DFT results

tetragonal TiAlN$_2$(001) [rock salt (100)] on a hexagonal LaBr$_3$(10-11) substrate; r2SCAN+rVV10 with HSE06 band edges (remark: this method failed a lab check: a barrier's change between two metals on one substrate); electron Schottky barrier 0.59 eV; hole Schottky barrier 3.81 eV
cubic Fe(110) covered by orthorhombic AlGaN$_2$(110); r2SCAN+rVV10 (remark: this method missed its lab check); film ε$_∞$,zz (z along the surface normal) 4.76
tetragonal MgF$_2$(100) with a monoclinic YTaO$_4$(010) overlayer; r2SCAN+rVV10 with HSE06 band edges; valence-band offset (YTaO$_4$ minus MgF$_2$) 2.25 eV; conduction-band offset (YTaO$_4$ minus MgF$_2$) -1.75 eV
crystalline Nb$_3$TiN$_4$ on a-HfO$_2$, interfacial oxygen 2 nm⁻²; r2SCAN with HSE06 band edges (remark: a learned potential made the glass; doubtful); hole Schottky barrier 3.469 eV
tetragonal Ga$_2$Te$_5$(121) covered by cubic ScF$_3$(100); r2SCAN+rVV10; work per unit area to separate the interface into two free surfaces 0.34 J m-2; shortest interfacial contact distance 1.97 Å; interfacial dipole energy 0.25 eV
Al on AlAs(110); r2SCAN; interface energy per unit area 1.11 J m-2
crystalline Rh on a-ZrO$_2$, interfacial oxygen 4.5 nm⁻²; r2SCAN with HSE06 band edges (remark: a learned potential made the glass; doubtful); hole Schottky barrier 2.643 eV
1L-MoS$_2$/1L-ZrS$_3$; HSE06 with r2SCAN's spin-orbit shift; calculated energy gap of ZrS$_3$ 2.013 eV; calculated energy gap of MoS$_2$ 2.074 eV